Simulation summary

formula	space group	case	experimental value	functional	remark	result
Hf3TaSSe7	Cm	sheet, 2 layers	-	PBE+D3(BJ)	-	work function Φ 4.98 eV
monoclinic niobium tungsten molybdenum sulfide Nb2WMoS8	Cm	atomically thin sheet, layer count 2	-	PBE+D3(BJ)	-	work function Φ 5.97 eV
cubic V-Mn-Al compound VMn2Al	Fm-3m	Ni substituting for Al, 25% Ni-doped	-	DFT (r2SCAN)	doubtful	DOS near EF (about ±0.4 eV) 0.420 states/eV per atom; electron spin polarization in an energy window around EF 31.45 %; total spin moment ms of the cell 17.57 Bohr magnetons; maximum spin magnetic moment on a single atom 3.348 Bohr magnetons
MoAlB MAB phase	Cmcm	Pb substituting for Al, 1 in 10	-	DFT-PBE	doubtful: it includes the strain energy of another functional's geometry	substitution energy 3.42 eV
orthorhombic Cs-Ba-Na compound Cs4Ba3Na5	Amm2	-	-	MS2	doubtful: it includes the strain energy of another functional's geometry	E_form 0.13 eV per atom
platinum nickel silicide PtNiSi2	-	(110)-oriented film, around 9 angstroms thick, outermost nickel swapped out for iridium	-	DFT (LDA)	-	DOS near EF (about ±0.2 eV) 0.337 states/eV per atom
tetragonal B2PN	P-4m2	-	-	DFT (LDA)	-	K0 242 GPa
rhombohedral Ti-Nb-Ru-Al compound TiNbRu4Al2	R-3m	-	-	DFT-PBEsol	without LO-TO splitting	highest Γ-point phonon frequency 323 cm^-1
TaMoSe4	P-6m2	-	-	SCAN	-	DOS near EF (about ±0.4 eV) 0.344 states/eV per atom
tetragonal lanthanum cobalt silicide LaCoSi(100)	P4/nmm	slab thickness = 4.0 Å	-	MACE-MPA-0 (machine-learned potential)	-	surface energy per unit area 1.19 J/m²
bcc Fe(001)	-	slab thickness = 7.1 Å	Fe (Im-3m): mean surface energy = 2.1 J/m² (generally measured just below the melting point)	DFT-PBE	-	surface energy per unit area 2.51 J/m²
monoclinic Ni-Al compound Ni3Al5	C2/m	neutral vacancy on the Al sublattice (next to 6 Al and 6 Ni), 32-atom simulation cell	-	DFT (r2SCAN)	-	DOS near EF (about ±0.4 eV) 0.393 states/eV per atom